Calculated properties

ωB97M-V//ωB97X-D3(BJ) gives the gas-phase dissociation PtCl(CO)2⁻ → Pt(CO)2⁻ + Cl (remark: not checked against measurements) a dissociation energy D_0 of 4.30 eV.

DD-r2SCAN predicts that substitutional Sb on the Al site in sapphire (Al2O3) (net spin 0 μB at charge 0 and 1 μB at charge -1) (remark: such values missed their lab check) has a classical (Franck-Condon) emission energy for radiative electron capture at charge 0 of 0.07 eV, an E_opt (vertical), electron photoionization to the conduction band from charge -1 of 4.20 eV, a vertical luminescence energy for valence-band hole capture, initial defect charge -1 of 5.95 eV and a vertical excitation energy from the VBM to the defect level, initial charge state 0 of 10.08 eV.

r2SCAN (VASP) predicts that Be on Ga's site at the intrinsic stacking fault on (111) in GaP in F-43m (charge -1) has a Bader charge of Be at the site nearest the fault plane of 1.6 e, a minimum Be–P separation for the site nearest the fault plane of 2.218 Å, a Be off-site displacement (site nearest the fault plane) of 0.00 Å, a Q_Bader(Be), far from the fault of 1.6 e, a d_min(Be–P) far from the fault of 2.215 Å and an off-center displacement of Be far from the fault of 0.00 Å.

DFT-HSE06 predicts that w-AlN:Gd with Gd at 33.3% of cation sites (stress-free, one quasi-random Al32Gd16N48 cell, single domain) (remark: the same calculation in r2SCAN+rVV10 missed its lab check) has a 33 component of the piezoelectric strain tensor d of 14.4 pm/V, a 31 component of the piezoelectric strain tensor d of -6.7 pm/V, a 15 component of the piezoelectric strain tensor d of -6.2 pm/V and a piezoelectric strain coefficient d33,f of a laterally clamped film, along c of 7.73 pm/V.

B2GP-PLYP-D3(BJ)//ωB97X-D3(BJ) gives the reaction BF(OH)(g) + e⁻ → BF⁺(g) + OH(g) + 2e⁻ (remark: not checked against measurements) a thermodynamic energy threshold E_thr at 0 K of 14.98 eV.

r2SCAN ΔSCF on r2SCAN+rVV10 geometries gives a Ga atom (bonded to 3 C, and to O of the surface) of intact adsorbed GaEt3 on α-cristobalite SiO2(101) surface with 4.9 single silanol groups per nm² (coverage 0.61 per nm²) (remark: not checked against measurements) a core-level Ga 2p3/2 binding-energy shift (relative to Ga bonded to 3 C in gaseous GaEt3) of -1.14 eV, an initial-state part of the Ga 2p3/2 shift (relative to Ga bonded to 3 C in gaseous GaEt3) of -0.49 eV and a final-state (screening) part of the Ga 2p3/2 shift (relative to Ga bonded to 3 C in gaseous GaEt3) of -0.65 eV.

DFT-PBEsol predicts that Rh adatom (single) on Rh(111), top layer Rh_3Ag in composition (remark: not checked against measurements; functionals disagree on its spin; the added element's arrangement is assumed) has a ΔE_hop, easy direction of 0.975 eV and an energy barrier for the exchange mechanism with a surface atom of 1.516 eV.

DFT-HSE06 gives substitutional Mg on the Si site in β-Si3N4 in #176 (charge -1, spin 1/2, about Cs symmetry, nucleus: N with 3 Si at 1.72 to 1.74 Å, 2.76 Å from the atom with the most spin, mean of 2 alike) an isotropic part of the nitrogen-14 hyperfine tensor of 0.83 MHz, a ¹⁴N dipolar HFCC A_dip (A∥ = A_iso + 2A_dip) of 1.29 MHz, a quadrupolar coupling constant C_Q for nitrogen-14 of -2.33 MHz, a quadrupole asymmetry parameter of 0.11, an atomic spin population (Voronoi partitioning) of 0.018 electrons and a PAW-sphere s spin population of the atom of 0.001 electrons.